DFT results

PI<sub>4</sub>Br (P-43m, cubic) | rev-vdW-DF2 | magnetic moment per atom 0.0 μ_B/atom
Sr6La2NiC (P-3m1) | r2SCAN | magnetic moment per atom 0.0 μ_B/atom
Mn<sub>3</sub>NTe (Pm-3m, cubic) | r2SCAN | magnetic moment per atom 0.0 μ_B/atom
BaAgBi (P6<sub>3</sub>/mmc, hexagonal) | r2SCAN+rVV10 | magnetic moment per atom 0.0 μ_B/atom
Li<sub>3</sub>MgZn<sub>2</sub>As<sub>3</sub> (Imm2, orthorhombic) | r2SCANh | magnetic moment per atom 0.0 μ_B/atom
Zn4AlP (F-43m) | HSE06 | magnetic moment per atom 0.0 μ_B/atom
beta-NbON | r2SCAN+rVV10 | magnetic moment per atom 0.0 μ_B/atom
Eu<sub>2</sub>Lu<sub>4</sub>Zn<sub>3</sub>Al<sub>3</sub> (I4/mmm, tetragonal) | r2SCAN | magnetic moment per atom 0.0 μ_B/atom
ordered InSb<sub>0.75</sub>P<sub>0.25</sub> (Pmm2, orthorhombic) | r2SCAN+rVV10 | magnetic moment per atom 0.0 μ_B/atom
Zn<sub>3</sub>Al<sub>2</sub>Sb<sub>2</sub>Te<sub>3</sub> (C2, monoclinic) | r2SCAN+rVV10 | magnetic moment per atom 0.0 μ_B/atom
YbPt<sub>3</sub> (Pm-3m, cubic) | r2SCAN | magnetic moment per atom 0.0 μ_B/atom
LaHfIr (P4/nmm, tetragonal) | PBE | magnetic moment per atom 0.0 μ_B/atom
ordered BaHg<sub>0.5</sub>Cd<sub>0.5</sub>Te<sub>2</sub> (I-42m, tetragonal) | HSE06 | magnetic moment per atom 0.0 μ_B/atom
Cu10Te4S13 (I-42m) | r2SCAN | magnetic moment per atom 0.0 μ_B/atom
Y4AsP2 (R-3m) | r2SCAN | magnetic moment per atom 0.0 μ_B/atom
Ti<sub>5</sub>P<sub>3</sub>H (P6<sub>3</sub>/mcm, hexagonal) | r2SCAN | magnetic moment per atom 0.2 μ_B/atom